Calculations on a Zn atom (bonded to 4 O; 3.88 Å from the defect) at an O vacancy (charge +2; the missing O was bonded to 3 In; nearest metals In at 2.1 Å, In at 2.2 Å, In at 2.2 Å, Zn at 3.0 Å and In at 3.2 Å) in amorphous InGaZnO4 with HSE06 on r2SCAN geometries (remark: such values missed their lab check; a learned potential made the glass) yield a ⁶⁷Zn quadrupolar coupling constant C_Q of 22.2 MHz.
With LAK on r2SCAN geometries, we obtain for a Zn atom (bonded to 4 O; 3.99 Å from the defect) at an O vacancy holding two H (charge 0; as two H on metals; the missing O was bonded to 1 In and 3 Zn; nearest metals Zn at 2.1 Å, Zn at 2.1 Å, Zn at 2.3 Å, In at 2.3 Å and Zn at 3.2 Å) in amorphous In-Zn-O with In:Zn = 1:3 (remark: such values missed their lab check; a learned potential made the glass) a ⁶⁷Zn quadrupolar coupling constant C_Q of -17.2 MHz.